{"formula": "wurtzite ZnO with Li on 4.17% of the cation sites and Ga on 4.17% of the cation sites", "case": "stress-free, one quasi-random Zn44Li2Ga2O48 cell, single domain", "xc": "r2SCAN+rVV10", "remark": "not checked against measurements", "elastic stiffness constant C11 [GPa]": 204, "elastic stiffness constant C12 [GPa]": 126, "elastic stiffness constant C13 [GPa]": 111, "elastic stiffness constant C33 [GPa]": 213, "elastic stiffness constant C44 [GPa]": 37}
{"formula": "reaction Ru(Me-amd)2* + O* → Ru(Me-amd)* + CH3NC(CH3)(O)NCH3* on Ru(10-15)", "case": "Me-amd: N,N'-dimethylacetamidinate", "xc": "harmonic transition-state theory on rev-vdW-DF2", "remark": "this method missed its lab check on barriers; the saddle is only one stage's, and another may be higher; the barrier may be too low, as DFT didn't follow the whole path; the barrier may be far too high, as the path may not begin at the reactant's lowest pose; DFT didn't follow the whole path", "base-10 logarithm of the per-site forward rate constant in s⁻¹ at 200 °C and unit coverages": -9.8, "base-10 logarithm of the per-site forward rate constant in s⁻¹ at 300 °C and unit coverages": -5.9, "base-10 logarithm of the per-site forward rate constant in s⁻¹ at 400 °C and unit coverages": -3.2, "log10 of the backward rate constant in site⁻¹ s⁻¹ at 300 °C and unit coverages": 3.9}
{"formula": "Ti(0001) at a terrace loading of 0.8 F/nm²", "case": "etch step *Ti + *F → TiF(g) (the Ti is an adatom, and takes F from the terrace), 1.19 nm² supercell", "xc": "RPBE//r2SCAN+rVV10", "remark": "not checked against measurements; its electronic state is in doubt; r2SCAN+rVV10's magnetism here may be an artefact", "energy of reaction to the adsorbed products, desorption energy not included [eV]": 0.26}
{"formula": "AlN(0001), with NH2 on three in four of the top Al atoms and NH3 on the rest", "case": "C atom (bonded to 3 H and Al; one of 2 alike) of intact adsorbed AlMe2(OiPr), coverage 1.00 per nm²", "xc": "HSE06 ΔSCF on r2SCAN+rVV10 geometries", "remark": "its lab check passed, but had no case like this; the slab has an unscreened polarization field; the slab's own field lowers the top's lines by roughly 0.55 eV against the substrate's", "C 1s XPS peak position on a binding-energy scale zeroed at the adsorbate-free surface's vacuum level and calibrated with one measured line [eV]": 287.26}
{"formula": "an isolated pair of neutral Sc and W atoms", "case": "lowest electronic state found, positive if the W end is positive", "xc": "scalar-relativistic r2SCAN", "dipole moment function μ(R) at R = 0.7 Å [D]": -1.05, "dipole moment function μ(R) at R = 0.8 Å [D]": -0.11, "dipole moment function μ(R) at R = 0.9 Å [D]": -0.04, "dipole moment function μ(R) at R = 1 Å [D]": 0.38, "dipole moment function μ(R) at R = 1.1 Å [D]": 0.35, "dipole moment function μ(R) at R = 1.2 Å [D]": -0.04}
{"formula": "tetragonal Ta₂Si", "sg": "I4/mcm", "case": "exchange of a host Si atom with a neighboring Si vacancy, hop length 2.53 Å, hop vector (0, 0, 0.5) in units of the lattice vectors a, b, c", "xc": "r2SCAN + a wind-force scattering model", "remark": "this method missed its lab check; the calculated sign isn't robust; its sign is often wrong in transition metals", "wind effective valence times resistivity, K, with the current parallel to the atomic jump (negative sign for a wind force along the electron flow) [μΩ cm]": 1}
{"formula": "AlAs", "sg": "F-43m", "case": "in shear on (111) along [11-2], other stresses relaxed", "xc": "r2SCAN", "lowest phonon frequency on a small supercell's q-grid at shear strain γ = 35% (zone-center acoustic modes omitted, negative for an unstable mode) [THz]": 1.22}
{"formula": "unsupported (111) nanosheet comprising 5 cationic layers of m-ZrO₂ (P21/c)", "case": "HF coverage of 4 per 49 Å² on each side", "xc": "r2SCAN on r2SCAN+rVV10 geometries", "remark": "not checked against measurements; sensitive to the arrangement of H", "absolute value of the vacuum-level discontinuity across the film [eV]": 0.00}
{"formula": "β-Si₃N₄ (0001) surface with NH₂ and NH densities of 6.0 and 6.0 nm⁻², respectively", "case": "reaction N-WCl4* + NH3 → N-WCl3(NH2)* + HCl (co-reactant's ligand exchange; following N-H* + WCl5 → N-WCl4* + HCl; the grafted W is bonded to one N of the surface; one surface proton has also moved), 1.50 nm² supercell", "xc": "transition-state theory on RPBE//r2SCAN+rVV10", "remark": "r2SCAN+rVV10 missed its lab check on barriers; the products lie above the transition state", "base-10 logarithm of the rate constant (s⁻¹) at 300 °C, with the adsorbed state as the initial state": 3.6, "base-10 logarithm of the rate constant (s⁻¹) at 400 °C, with the adsorbed state as the initial state": 4.8}
{"formula": "tetragonal CaNi₂Ge₂", "sg": "I4/mmm", "case": "r2SCAN-relaxed structure", "xc": "r2SCAN + spin-orbit coupling + Boltzmann transport with a constant relaxation time", "remark": "the same calculation in r2SCAN missed its lab check on Hall coefficients for a constant mean free path", "weak-field ordinary Hall coefficient at 295 K with the magnetic field along the a axis [×10⁻¹⁰ m³/C]": 1.38, "low-field ordinary Hall coefficient RH at 295 K for B ∥ c [×10⁻¹⁰ m³/C]": 0.470, "direction-averaged ordinary low-field Hall coefficient RH at 295 K (negative for electrons) [×10⁻¹⁰ m³/C]": 1.08}
{"formula": "the second transition state in the aqueous cleavage of the In-As bond of In(OH)2(H2O)-AsH2 (a cluster model of InAs) by acid hydrolysis with H3O⁺", "case": "3 further explicit waters, etchant at 1 mol/L, hydrolysis; at this point: In-As breaks", "xc": "ωB97M-V/SMD//B3LYP-D4", "In-As Wiberg bond order (bond to the leaving group)": 0.15, "IAO net charge q(In) of the central atom [e]": 1.59, "IAO atomic charge on the departing As atom [e]": 0.16}
{"formula": "initially bare Cu(111), after adsorbing 4.6 Br per nm²", "case": "removal of one surface atom as CuBr2(g), 0.66 nm² cell", "xc": "r2SCAN+rVV10", "remark": "not checked against measurements; an upper bound", "ΔE_removal at the most favorable site found, with any ligands drawn from the surface [eV]": 5.40}
{"formula": "fluorinated rutile TiO2(110), with 5.2 terminal F and 5.2 bridging F per nm²", "case": "band of the Ti-F stretch of F bonded to Ti (mixed with the motion of the slab's own bonds; one mode per cell), 1.1 nm² cell", "xc": "PBEsol", "remark": "not checked against measurements; one of several forms of this termination", "infrared intensity I⊥ (per cell, field perpendicular to the surface plane) [km/mol]": 330}
{"formula": "a-Ga-Zn-O (cation ratio Ga:Zn = 1:2)", "case": "O atom (bonded to 1 Ga and 2 Zn; 2.84 Å from the defect) at an O vacancy holding one H (charge +1; as H on metal; the missing O was bonded to 2 Ga and 1 Zn; nearest metals Ga at 1.8 Å, Zn at 1.9 Å, Zn at 2.5 Å, Ga at 3.2 Å and Zn at 3.6 Å)", "xc": "r2SCAN", "remark": "such values missed their lab check; a learned potential made the glass; includes a lasting rearrangement of the glass", "¹⁷O C_Q [MHz]": 5.42, "asymmetry ηQ of the quadrupole coupling tensor": 0.33}
{"formula": "amorphous phase of In-Ga-Zn-O with 5:1:3 cation stoichiometry", "case": "In atom (bonded to 5 O at 2.07 to 2.23 Å), defect-free, melt-quenched sample 2", "xc": "HSE06 on r2SCAN geometries", "remark": "such values missed their lab check, which had only other elements; a learned potential made the glass", "C_Q(¹¹⁵In) [MHz]": 124}
{"formula": "diamond cubic Si", "sg": "Fd-3m", "case": "Zn on Si's site next to interstitial Fe, charge 0, spin 2, about Cs symmetry, nucleus: Zn with 4 Si at 2.29 to 2.48 Å and 1 Fe at 2.41 Å, part of the defect, 2.41 Å from the atom with the most spin", "xc": "HSE06", "remark": "the isotropic part lacks core polarization", "⁶⁷Zn HFC tensor eigenvalue of least magnitude [MHz]": -2.19, "⁶⁷Zn principal hyperfine coupling constant (intermediate in magnitude) [MHz]": -3.71, "largest-magnitude principal value of the ⁶⁷Zn hyperfine tensor [MHz]": -5.81}
{"formula": "bare a-InGaZnO₄", "case": "C atom (bonded to 3 H and Ga, and to Zn of the surface) of intact adsorbed GaMe3, areal coverage of 0.86 per square nanometer", "xc": "PBEsol ΔSCF on r2SCAN+rVV10 geometries", "remark": "its lab check passed, but had no case like this; one small patch, and a learned potential made the glass; at best metastable, as a reacted form is lower", "C 1s XPS peak position on a binding-energy scale zeroed at the adsorbate-free surface's vacuum level and calibrated with one measured line [eV]": 289.60}
{"formula": "electron-attachment-induced fragmentation of vapor-phase SbH₂F into SbHF⁻ and neutral H", "xc": "PBE0-D3(BJ)//ωB97X-D3(BJ)", "remark": "not checked against measurements", "thermodynamic threshold energy at 0 K [eV]": 1.30}
{"formula": "Mo self-diffusion along the coincidence interface of Mo(001) with TiN(001)", "case": "8:9 coincidence cell, rotation angle 45°, TiN strained by -0.7% and -0.7%", "xc": "r2SCAN", "remark": "this method missed its lab check; an idealized interface", "activation energy for Mo vacancy migration along [010] [eV]": 1.70, "activation energy for Mo vacancy migration along [-100] [eV]": 1.70, "Em(Mo_i) along [010], self-interstitial [eV]": 0.71, "Em(Mo_i) along [-100], self-interstitial [eV]": 0.71}
{"formula": "amorphous In-Ga-Zn oxide (In:Ga:Zn = 1:1:2)", "case": "H atom (of a hydroxyl; nearest O at 0.970 and 2.37 Å; its O has Zn at 2.03 Å (which has 5 O), Zn at 2.07 Å (4 O), In at 2.48 Å (6 O)) at interstitial H (charge -1; as a hydroxyl; nearest metals Zn at 2.4 Å, Zn at 2.5 Å, Zn at 2.6 Å, In at 2.8 Å and Zn at 3.1 Å)", "xc": "LAK on r2SCAN geometries", "remark": "such values missed their lab check, which had only other elements; a learned potential made the glass; it may ionize in a larger cell; metals trap two of the electrons, and in HSE06 such forms are almost never as stable as charge +1", "²H quadrupolar coupling constant (C_Q) [MHz]": 0.290, "asymmetry ηQ of the quadrupole coupling tensor": 0.05}
{"formula": "free-standing 2H-WSe₂ monolayer with Ge at the W site", "xc": "r2SCAN+rVV10 + spin-orbit coupling", "remark": "such values missed their lab check", "trap level Et − Ev (0/+) [eV]": -0.20, "trap depth Ec − Et (0/+) [eV]": 1.61, "vacuum-aligned ε(+1/0) [eV]": -5.29, "trap level Et − Ev (−/0) [eV]": 0.69, "trap depth Ec − Et (−/0) [eV]": 0.72, "vacuum-aligned ε(0/-1) [eV]": -4.40}
{"formula": "non-crystalline Al₂O₃ with 7.2 surface OH groups per square nanometer", "case": "bis(cyclopentadienyl)dihydridomolybdenum adsorbed on a full inhibitor layer of bis(dimethylamino)dimethylsilane (bound by SiMe2(NMe2)2 + H* → SiC4H12N* + C2H7N; 1.8 per nm²), less one molecule per cell,, surface cell area 1.11 nm²", "xc": "HSE06-D3(BJ)//r2SCAN+rVV10", "remark": "not checked against measurements; one patch of a glass that a learned potential made; the slab has a lower form", "ΔE_ads for the molecularly adsorbed state (negative = stable) [eV]": -1.25}
{"formula": "N₂⁺ + Ag + 2e⁻ fragmentation channel of gas-phase Ag(N₂) under electron ionization", "xc": "CCSD(T)//ωB97X-D3(BJ)", "remark": "not checked against measurements", "thermodynamic threshold energy at 0 K [eV]": 15.55}
{"formula": "bare Mo(110)", "case": "reaction Mo(CO)6 → Mo(CO)5* + CO* at a full inhibitor layer of 1-octanethiol (bound by OctSH → C8H17S* + ½ H2; 5.9 per nm²), less one molecule per cell,, 1.54 nm² cell", "xc": "rev-vdW-DF2//r2SCAN+rVV10", "remark": "not checked against measurements; the reference layer relaxed to a lower form; the top may be a constrained point on the way into the layer", "ΔE‡ relative to the separated reactants [eV]": 3.94, "ΔETS = ETS(with inhibitor) − ETS(without inhibitor), best site on each surface [eV]": 8.56}